According to CHGNet 0.3.0 (machine-learned potential), Zn$_{4}$InScO$_{7}$ (P6$_{3}$/mmc) ((0001)-plane biaxial strain: +1%) has an E(ε) − E(0) of 2.039 meV/atom and a half-trace of the in-plane stress tensor (compression negative) of 2.410 GPa.

According to LAK, half-Heusler TiCoSb (F-43m) (-3% biaxial strain in the (111) plane) has an E(ε) − E(0) of 27.93 meV/atom and a half-trace of the in-plane stress tensor (compression negative) of -8.848 GPa.

At the PET-MAD-S 1.6 (machine-learned potential) level, WC-type MoN (P-6m2) (+2% uniaxial strain along [1-100], other dimensions held) shows an E(ε) − E(0) of 5.184 meV/atom and an applied uniaxial stress (σ > 0 for tension) of 8.090 GPa.

At the SevenNet-l3i5 (machine-learned potential) level, a sheet of ordered W$_{0.5}$Mo$_{0.5}$O$_{3}$ (biaxial in-plane strain ε = -1.5%) shows an E(ε) − E(0) of 6.984 meV/atom and an average in-plane stress (tensile positive) of -4.147 N/m.

At the GFN1-xTB (tight binding) level, InGa7P8 (P3m1) (+3% biaxial strain in the (0001) plane) shows an E(ε) − E(0) of 18.43 meV/atom and a half-trace of the in-plane stress tensor (compression negative) of 4.081 GPa.

At the SevenNet-l3i5 (machine-learned potential) level, Ba$_{3}$SrTa$_{2}$O$_{9}$ (P$\bar{3}$m1) ((11$\bar{2}$0)-plane biaxial strain: +2%) shows an E(ε) − E(0) of 6.171 meV/atom and a half-trace of the in-plane stress tensor (compression negative) of 3.019 GPa.

According to PET-MAD-S 1.6 (machine-learned potential), ordered NbAs$_{0.125}$P$_{0.875}$ (C2) ((001)-plane biaxial strain: +1.5%) has an E(ε) − E(0) of 8.275 meV/atom and a half-trace of the in-plane stress tensor (compression negative) of 5.389 GPa.

At the CHGNet 0.3.0 (machine-learned potential) level, ordered Al$_{0.5}$Ga$_{0.5}$B$_{2}$N$_{3}$ (Pm) ((001)-plane biaxial strain: -1%) shows an E(ε) − E(0) of 2.328 meV/atom and a half-trace of the in-plane stress tensor (compression negative) of -5.236 GPa.

According to SCAN, a sheet of ordered WS$_{0.5}$Se$_{1.5}$ (biaxial in-plane strain ε = -0.5%) has an E(ε) − E(0) of 0.892 meV/atom and an average in-plane stress (tensile positive) of -0.854 N/m.

According to SevenNet-l3i5 (machine-learned potential), Li$_{2}$BiAsF$_{12}$ (P$\bar{1}$) ((001)-plane biaxial strain: +1.6%) has an E(ε) − E(0) of 0.820 meV/atom and a half-trace of the in-plane stress tensor (compression negative) of 0.572 GPa.

According to BKS (force field), beta-quartz SiO$_{2}$ ((10$\bar{1}$0)-plane biaxial strain: -1%) has an E(ε) − E(0) of 2.001 meV/atom and a half-trace of the in-plane stress tensor (compression negative) of -2.321 GPa.

At the GGA-PBEsol level, B2CS (R3m) (-2.4% biaxial strain in the (11-20) plane) shows an E(ε) − E(0) of 13.98 meV/atom and a half-trace of the in-plane stress tensor (compression negative) of -10.94 GPa.

At the EAM (force field) level, B11 TiAg (P4/nmm) (ε = +2.25% along [001], all other strain components zero) shows an E(ε) − E(0) of 3.025 meV/atom and an applied uniaxial stress (σ > 0 for tension) of 2.349 GPa.

According to PET-OMAD-S (machine-learned potential), SnMgSiGeN4 (Cm) (+2% biaxial strain in the (001) plane, other dimensions held) has an E(ε) − E(0) of 8.584 meV/atom and a half-trace of the in-plane stress tensor (compression negative) of 5.107 GPa.

At the MACE-MPA-0 (machine-learned potential) level, Co$_{3}$NiCu$_{4}$ (C2) ((100)-plane biaxial strain: -1%) shows an E(ε) − E(0) of 2.599 meV/atom and a half-trace of the in-plane stress tensor (compression negative) of -3.735 GPa.

At the MACE-MPA-0 (machine-learned potential) level, Pb$_{2}$CdSn$_{3}$Te$_{6}$ (P4/mmm) (uniaxial strain ε = +1% along [110]) shows an E(ε) − E(0) of 0.838 meV/atom and an applied uniaxial stress (σ > 0 for tension) of 0.798 GPa.

According to PET-OMAD-S (machine-learned potential), Cs2AgTaS4 (Fddd) (-1.5% uniaxial strain along [100]) has an E(ε) − E(0) of 1.326 meV/atom and an applied uniaxial stress (σ > 0 for tension) of -0.914 GPa.

At the rev-vdW-DF2 level, ordered W$_{0.5}$Mo$_{0.5}$Te$_{2}$ (P$\bar{6}$m2) (shear strain of +1.2% between the [1$\bar{1}$00] and [0001] directions) shows an E(ε) − E(0) of 0.241 meV/atom and a shearing stress (τ) of 0.253 GPa.

At the PBE+D3(BJ) level, TiW$_{2}$MoS$_{8}$ (P3m1) (uniaxial strain ε = -3% along [11$\bar{2}$0]) shows an E(ε) − E(0) of 10.94 meV/atom and an applied uniaxial stress (σ > 0 for tension) of -6.789 GPa.

According to revPBE+D3(BJ), SrSn$_{2}$As$_{2}$ (R$\bar{3}$m) ((0001)-plane biaxial strain: +0.8%) has an E(ε) − E(0) of 1.135 meV/atom and a half-trace of the in-plane stress tensor (compression negative) of 0.838 GPa.

At the SevenNet-l3i5+D3(BJ) (machine-learned potential) level, LiCd$_{5}$O$_{3}$F$_{5}$ (R3m) ((0001)-plane biaxial strain: -0.5%) shows an E(ε) − E(0) of 0.252 meV/atom and a half-trace of the in-plane stress tensor (compression negative) of -0.532 GPa.

According to GGA-PBE, ordered Ta$_{0.5}$Nb$_{0.5}$As$_{0.5}$P$_{0.5}$ (Cm) (uniaxial strain ε = +2.4% along [010]) has an E(ε) − E(0) of 5.513 meV/atom and an applied uniaxial stress (σ > 0 for tension) of 4.648 GPa.

According to GGA-PBEsol, Ga$_{2}$AlN$_{3}$ (P3m1) ((10$\bar{1}$0)-plane biaxial strain: +1.6%) has an E(ε) − E(0) of 6.651 meV/atom and a half-trace of the in-plane stress tensor (compression negative) of 6.051 GPa.

According to Buckingham (force field), TiO2 (P3121) (+1.6% uniaxial strain along [1-100], other dimensions held) has an E(ε) − E(0) of 1.526 meV/atom and an applied uniaxial stress (σ > 0 for tension) of 1.426 GPa.